DD-PBE0 on HSE06 geometries gives a missing B atom neighboring B-site Si in h-BN (at the measured lattice, charge -3, spin 1/2, about C1 symmetry, nucleus: B with 4 N at 1.54 to 1.57 Å, 2.94 Å from the atom with the most spin) an isotropic ¹¹B hyperfine coupling a of 24.3 MHz, an axial ¹¹B hyperfine coupling b (A∥ = a + 2b) of 3.04 MHz, a quadrupole coupling eQVzz/h of ¹¹B of 0.29 MHz and a net spin on the atom (in its Voronoi cell) of 0.024 electrons.